Computed values

[DFT (LDA)] ordered Sn₀.₅Ge₀.₅O [#7]: cell volume per atom = 16 A^3/atom
[DFT (r2SCAN)] MgCd₄S₂Se₃ [#160]: harmonic mean of the directional hole effective masses = 0.367 mₑ
[DFT-PBEsol] ZrFe2Ga [Fm-3m], on the lattice of TiFe2Ga (remark: without LO-TO splitting): top zone-centre optical mode = 297 cm-1
[DFT-PBEsol] AcLuTe₃ [#63]: bulk modulus B = 51 GPa
[r²SCAN+rVV10] WMo₃S₆Te₂ [#156], (0001)-plane biaxial strain: +2.4%: a-axis lattice constant = 3.337 Å, c-axis length = 25.60 Å, volumetric mass density = 6.185 g/cm^3, average nearest-neighbor distance = 2.483 Å, minimum first-shell coordination distance d_min of S = 2.426 Å, first-shell S bond distance (max.) = 2.446 Å
[hybrid DFT (HSE06)] LaScPt₂Zn [#119], (001)-plane biaxial strain: +3%: min. optical phonon freq. at Γ (imag. as negative) = 65.36 cm-1
[DFT (r2SCAN)] LaCo₃Pd₂ [#65], -3% [010] uniaxial strain (remark: without LO-TO splitting): top zone-centre optical mode = 287 cm-1
[DFT-PBEsol] AgCu₂AsTe₄ [#121]: elastic stiffness constant C33 = 68.66 GPa, elastic stiffness constant C44 = 23.51 GPa, Poisson's ratio (Hill) = 0.359, longitudinal sound speed in the polycrystalline material = 3.581 km/s, vt (polycrystal) = 1.681 km/s, Debye temperature derived from elastic moduli = 187.3 K
[DFT-PBEsol] Nb₂C [#164]: cell volume per atom = 14 A^3/atom
[hybrid DFT (HSE06)] NaTaAs₂ [#122] (remark: without LO-TO splitting): top zone-centre optical mode = 285 cm-1
[DFT-PBEsol] Sc₂SbS [#160]: min. optical phonon freq. at Γ (imag. as negative) = 151.2 cm-1, phonon resistivity ρph perpendicular to c at T = 300 K = 62.34 μΩ-cm, phonon resistivity ρph parallel to c at T = 300 K = 164.8 μΩ-cm, electron-phonon coupling parameter = 0.516, electron mean free path at 300 K = 2.756 nm
[RS-DDH] Li₃As [#194]: calculated E_gap = 1.3 eV
[r²SCAN+D3(BJ)-ATM] BaAl₂O₄ [#88]: heat of formation = -2.9 eV/atom; vs experimental value: BaAl2O4 (hexagonal, P63): formation enthalpy = -2324.2 kJ/mol (298 K)
[WC] Co₂C [#58], (001)-plane biaxial strain: -2.25%: min. optical phonon freq. at Γ (imag. as negative) = 172.1 cm-1
[hybrid DFT (HSE06)] MgGeZn₂O₄ [#25]: heat of formation = -1.6 eV/atom
[DFT (LDA)] Cs₂AuAs [#63] (remark: without LO-TO splitting): top zone-centre optical mode = 219 cm-1
[MACE-MPA-0 (machine-learned potential)] ZrSi2O6 [C2/m]: Hill-averaged shear modulus GH = 118.1 GPa, modulus of elasticity (Hill average) = 299.2 GPa, Poisson's ratio (Hill) = 0.266, longitudinal sound speed in the polycrystalline material = 9.098 km/s, vt (polycrystal) = 5.135 km/s, Debye temperature derived from elastic moduli = 788.7 K
[DFT-PBEsol] MgMnNi₂C [#123] (remark: not the ground state): calculated E_gap = 0.0 eV
[hybrid DFT (HSE06)] TaW₄ [#166], (112̄0)-plane biaxial strain: +1%: cell volume per atom = 16 A^3/atom
[hybrid DFT (HSE06)] K₂SF₄Cl₂ [#87]: calculated E_gap = 3.0 eV
[hybrid DFT (HSE06)] Hg₆Se₄TeS [#8]: cell volume per atom = 30 A^3/atom
[hybrid DFT (HSE06)] ScIrGa2 [Cmcm], at 6 GPa: density of electronic states g(E) within roughly 0.2 eV on either side of the Fermi level = 0.453 states/eV per atom
[SCAN] Cu₂Pt [#227]: density of electronic states g(E) within roughly 0.2 eV on either side of the Fermi level = 0.318 states/eV per atom
[DFT (r2SCAN)] Hf2GaSb3 [P-4m2], at 4.5 GPa (remark: without LO-TO splitting): top zone-centre optical mode = 210 cm-1
[DFT (r2SCAN)] Zn2PtAg [Pmmm]: heat of formation = -0.3 eV/atom
[DFT (r2SCAN)] SnCN₂ [#194]: volumetric mass density = 4.011 g/cm^3, average nearest-neighbor distance = 1.569 Å, a-axis lattice constant = 3.896 Å, c-axis length = 9.997 Å, average distance from the Sn site to its 6 nearest neighbors = 2.583 Å
[DFT-PBEsol] Hf₂WN₃ [#71]: Debye temperature derived from elastic moduli = 365.2 K
[hybrid DFT (HSE06)] ZnAlAsO [#29]: heat of formation = -1.1 eV/atom
[DFT-PBEsol] Fr₂WOCl₅ [#107]: heat of formation = -1.6 eV/atom
[hybrid DFT (HSE06)] LuMoN₃ [#40]: calculated E_gap = 2.0 eV
[DFT (LDA)] VW₂NbSi₈ [#123]: cell volume per atom = 13 A^3/atom
[DFT-PBEsol] Y₂Ni₃P₄ [#115] (remark: without LO-TO splitting): top zone-centre optical mode = 410 cm-1